Relaxed structures from a DFT study of the reaction SiHCl3(g) → SiCl3* + H* (dissociative adsorption) at the two atoms of one dimer (bare Ge and bare Ge) on otherwise Cl-covered Ge(001)-2×1

They can include metastable forms and reference structures, such as a clean host or a free molecule. Learned potentials proposed many of the starting structures, and made any amorphous part.

A slab (Cl17Ge112H33Si), relaxed in r2SCAN+rVV10 with the first 64 atoms held:
163
Lattice="16.001 0 0 0 16.001 0 0 0 27.5" pbc="T T F"
H 2 0.829 6
H 6 0.829 6
H 10.001 0.829 6
H 14.001 0.829 6
H 2 3.171 6
H 6 3.171 6
H 10.001 3.171 6
H 14.001 3.171 6
H 2 4.829 6
H 6 4.829 6
H 10.001 4.829 6
H 14.001 4.829 6
H 2 7.171 6
H 6 7.171 6
H 10.001 7.171 6
H 14.001 7.171 6
H 2 8.83 6
H 6 8.83 6
H 10.001 8.83 6
H 14.001 8.83 6
H 2 11.172 6
H 6 11.172 6
H 10.001 11.172 6
H 14.001 11.172 6
H 2 12.83 6
H 6 12.83 6
H 10.001 12.83 6
H 14.001 12.83 6
H 2 15.172 6
H 6 15.172 6
H 10.001 15.172 6
H 14.001 15.172 6
Ge 2 2 7
Ge 6 2 7
Ge 10.001 2 7
Ge 14.001 2 7
Ge 2 6 7
Ge 6 6 7
Ge 10.001 6 7
Ge 14.001 6 7
Ge 2 10.001 7
Ge 6 10.001 7
Ge 10.001 10.001 7
Ge 14.001 10.001 7
Ge 2 14.001 7
Ge 6 14.001 7
Ge 10.001 14.001 7
Ge 14.001 14.001 7
Ge 0 2 8.414
Ge 4 2 8.414
Ge 8.001 2 8.414
Ge 12.001 2 8.414
Ge 0 6 8.414
Ge 4 6 8.414
Ge 8.001 6 8.414
Ge 12.001 6 8.414
Ge 0 10.001 8.414
Ge 4 10.001 8.414
Ge 8.001 10.001 8.414
Ge 12.001 10.001 8.414
Ge 0 14.001 8.414
Ge 4 14.001 8.414
Ge 8.001 14.001 8.414
Ge 12.001 14.001 8.414
Ge 4.029 0 9.824
Ge 7.978 0 9.826
Ge 12.028 0 9.825
Ge 15.973 0 9.822
Ge 4.028 4.001 9.824
Ge 7.976 4.001 9.826
Ge 12.027 3.999 9.824
Ge 15.965 4.002 9.826
Ge 4.023 8 9.819
Ge 7.976 8.001 9.817
Ge 12.034 8 9.82
Ge 15.969 8.001 9.82
Ge 4.027 12 9.823
Ge 7.976 12.001 9.825
Ge 12.029 12.002 9.822
Ge 15.966 11.999 9.826
Ge 10.002 8 11.147
Ge 2 -0.001 11.159
Ge 10.003 0.001 11.17
Ge 1.997 3.998 11.156
Ge 10.002 3.999 11.167
Ge 1.996 8 11.155
Ge 1.998 12.001 11.157
Ge 10.004 12.003 11.164
Ge 6.004 0.001 11.311
Ge 14.001 -0.001 11.31
Ge 6.003 4.001 11.312
Ge 13.992 4.011 11.32
Ge 6 8 11.295
Ge 14.004 8 11.312
Ge 6.002 12.001 11.31
Ge 13.993 11.989 11.32
Ge 1.999 2 12.535
Ge 10.004 2.002 12.548
Ge 1.994 5.999 12.53
Ge 10.03 6.01 12.534
Ge 1.995 10 12.531
Ge 10.034 9.993 12.527
Ge 1.999 14 12.535
Ge 10.006 13.999 12.546
Ge 6.003 2.002 12.77
Ge 13.996 2.001 12.764
Ge 5.998 6.011 12.76
Ge 13.959 6.01 12.782
Ge 5.996 9.99 12.756
Ge 13.959 9.99 12.781
Ge 6.002 14 12.768
Ge 13.996 13.999 12.764
Ge 0.086 2 14.076
Ge 3.91 1.999 14.078
Ge 8.09 2.006 14.092
Ge 11.917 2.012 14.095
Ge 0.072 5.998 14.061
Ge 3.906 6.001 14.075
Ge 8.096 6.003 14.065
Ge 11.886 6.155 14.133
Ge 11.887 9.84 14.132
Ge 0.073 10.001 14.061
Ge 3.907 9.999 14.076
Ge 8.099 9.993 14.051
Ge 0.086 13.999 14.076
Ge 3.91 14.001 14.079
Ge 8.089 13.998 14.088
Ge 11.917 13.989 14.096
Ge 9.034 8.002 15.132
Ge 0.736 -0.001 15.331
Ge 3.257 0 15.334
Ge 8.744 -0.001 15.341
Ge 11.268 0 15.343
Ge 0.733 4.005 15.326
Ge 3.255 4 15.329
Ge 8.782 4.015 15.319
Ge 11.303 4.065 15.292
Ge 0.719 7.999 15.312
Ge 3.241 8 15.325
Ge 11.299 11.932 15.285
Ge 0.733 11.994 15.325
Ge 3.255 11.999 15.329
Ge 8.777 11.982 15.302
Ge 11.518 7.998 15.827
Cl -0.001 4.004 17.35
Cl 8.04 4.089 17.35
Cl 11.983 4.071 17.347
Cl 15.946 7.999 17.326
Cl 8.023 11.907 17.339
Cl 15.995 11.994 17.349
Cl 3.994 0 17.357
Cl 15.998 -0.001 17.352
Cl 3.998 4.007 17.351
Cl 3.979 7.997 17.357
Cl 7.679 8.044 17.354
Cl 11.955 11.917 17.353
Cl 4.001 11.99 17.352
Cl 8.008 15.993 17.365
Cl 11.989 15.999 17.373
H 9.988 9.606 18.148
Si 9.109 8.628 18.792
Cl 10.099 6.963 19.336
Cl 8.056 9.413 20.315

A slab (Cl17Ge112H33Si), relaxed in r2SCAN+rVV10 with the first 64 atoms held:
163
Lattice="16.001 0 0 0 16.001 0 0 0 27.5" pbc="T T F"
H 2 0.829 6
H 6 0.829 6
H 10.001 0.829 6
H 14.001 0.829 6
H 2 3.171 6
H 6 3.171 6
H 10.001 3.171 6
H 14.001 3.171 6
H 2 4.829 6
H 6 4.829 6
H 10.001 4.829 6
H 14.001 4.829 6
H 2 7.171 6
H 6 7.171 6
H 10.001 7.171 6
H 14.001 7.171 6
H 2 8.83 6
H 6 8.83 6
H 10.001 8.83 6
H 14.001 8.83 6
H 2 11.172 6
H 6 11.172 6
H 10.001 11.172 6
H 14.001 11.172 6
H 2 12.83 6
H 6 12.83 6
H 10.001 12.83 6
H 14.001 12.83 6
H 2 15.172 6
H 6 15.172 6
H 10.001 15.172 6
H 14.001 15.172 6
Ge 2 2 7
Ge 6 2 7
Ge 10.001 2 7
Ge 14.001 2 7
Ge 2 6 7
Ge 6 6 7
Ge 10.001 6 7
Ge 14.001 6 7
Ge 2 10.001 7
Ge 6 10.001 7
Ge 10.001 10.001 7
Ge 14.001 10.001 7
Ge 2 14.001 7
Ge 6 14.001 7
Ge 10.001 14.001 7
Ge 14.001 14.001 7
Ge 0 2 8.414
Ge 4 2 8.414
Ge 8.001 2 8.414
Ge 12.001 2 8.414
Ge 0 6 8.414
Ge 4 6 8.414
Ge 8.001 6 8.414
Ge 12.001 6 8.414
Ge 0 10.001 8.414
Ge 4 10.001 8.414
Ge 8.001 10.001 8.414
Ge 12.001 10.001 8.414
Ge 0 14.001 8.414
Ge 4 14.001 8.414
Ge 8.001 14.001 8.414
Ge 12.001 14.001 8.414
Ge 4.026 0 9.821
Ge 7.975 0 9.821
Ge 12.036 -0.001 9.817
Ge 15.975 0 9.822
Ge 4.028 4.002 9.824
Ge 7.975 4.002 9.824
Ge 12.026 4.003 9.826
Ge 15.966 4.001 9.825
Ge 4.025 8 9.821
Ge 7.978 8.001 9.821
Ge 12.032 8 9.824
Ge 15.966 8.001 9.822
Ge 4.028 11.999 9.824
Ge 7.976 11.999 9.824
Ge 12.028 11.998 9.825
Ge 15.967 12 9.825
Ge 10.009 0 11.147
Ge 2.001 0 11.16
Ge 1.997 3.998 11.156
Ge 9.998 4.006 11.168
Ge 1.996 8 11.154
Ge 10.002 8 11.16
Ge 1.998 12.002 11.156
Ge 10 11.996 11.166
Ge 5.999 0 11.303
Ge 14.004 0 11.308
Ge 6.004 4.004 11.313
Ge 13.995 4.01 11.318
Ge 6.003 8 11.301
Ge 14.002 8 11.319
Ge 6.005 11.998 11.312
Ge 13.996 11.99 11.318
Ge 2.001 2.001 12.536
Ge 10.014 1.993 12.523
Ge 1.995 6 12.528
Ge 1.996 10.001 12.528
Ge 10.037 9.99 12.549
Ge 2.001 14 12.536
Ge 10.011 14.007 12.523
Ge 10.03 6.012 12.553
Ge 5.999 1.999 12.759
Ge 13.998 2.001 12.762
Ge 6.004 6.014 12.769
Ge 13.963 6.005 12.784
Ge 6.004 9.988 12.766
Ge 13.964 9.995 12.785
Ge 6 14.002 12.76
Ge 13.999 14 12.76
Ge 8.098 1.991 14.049
Ge 0.087 2 14.075
Ge 3.913 2 14.08
Ge 11.913 2.012 14.082
Ge 0.077 6 14.063
Ge 3.906 6 14.071
Ge 8.091 6.007 14.105
Ge 11.896 6.145 14.143
Ge 11.898 9.855 14.147
Ge 0.078 10 14.063
Ge 3.908 10.001 14.072
Ge 8.097 9.998 14.092
Ge 0.087 14.001 14.075
Ge 3.914 14.001 14.08
Ge 8.097 14.007 14.055
Ge 11.912 13.992 14.077
Ge 9.088 8.005 15.135
Ge 0.738 -0.001 15.331
Ge 3.26 0 15.334
Ge 8.746 -0.001 15.322
Ge 11.267 0 15.329
Ge 0.734 4.005 15.323
Ge 3.254 4.002 15.33
Ge 8.763 3.978 15.302
Ge 11.293 4.052 15.301
Ge 0.728 8 15.319
Ge 3.251 8 15.319
Ge 0.735 11.995 15.323
Ge 3.256 11.999 15.33
Ge 8.768 12.015 15.306
Ge 11.3 11.954 15.299
Ge 11.557 7.997 15.827
H 8.326 8.072 17.022
Cl 7.869 3.897 17.269
Cl -0.001 4.006 17.347
Cl 12.001 4.003 17.346
Cl 4.041 7.997 17.331
Cl 15.962 8 17.335
Cl 0.002 11.992 17.348
Cl 7.869 12.049 17.274
Cl 12.042 12.043 17.331
Cl 8.002 15.991 17.343
Cl 0 -0.001 17.352
Cl 3.998 0 17.356
Cl 11.991 0.006 17.356
Cl 3.973 4.014 17.36
Cl 3.978 11.986 17.359
Si 8.698 8.086 18.504
Cl 9.904 9.662 18.816
Cl 9.674 6.374 18.89
Cl 6.962 8.237 19.505
